Simulation summary

With r²SCAN, we obtain for IrPtGe in P-62m a density of states N(E) averaged over approximately E<sub>F</sub> ± 0.2 eV of 0.743 states/eV per atom. Calculations on LiIn<sub>5</sub> in P4/mmm, tetragonal with GGA-PBEsol yield a density of states N(E) averaged over approximately E<sub>F</sub> ± 0.2 eV of 0.456 states/eV per atom. Calculations on 4H-Ag in P63/mmc (-1% biaxial strain in the (0001) plane) with HSE yield a density of states N(E) averaged over approximately E<sub>F</sub> ± 0.2 eV of 0.236 states/eV per atom, a mean Fermi speed of 14.92 10⁵ m/s and an average in-plane stress (tensile positive) of -1.776 GPa. With PBEsol+U+SOC, we obtain for YPdSn in P-62m, hexagonal a density of states N(E) averaged over approximately E<sub>F</sub> ± 0.2 eV of 0.361 states/eV per atom.